With HSE06, we obtain for the Mo_W defect in melt-quenched amorphous O0.75W0.25 (remark: this method missed its lab check; a learned potential made the glass) a trap level σ over sites (vertical transition +1 → 0, energies from Ev) of 0.36 eV and a trap level σ over sites (vertical transition -1 → 0, energies from Ev) of 0.24 eV.

Calculations on melt-quenched amorphous Si0.62Al0.38OxNy (N/(N+O) = 0.5) with r2SCAN+rVV10 (remark: a learned potential made the glass) yield an electronic dielectric constant εel of 3.33 and an ε(0) of 8.19.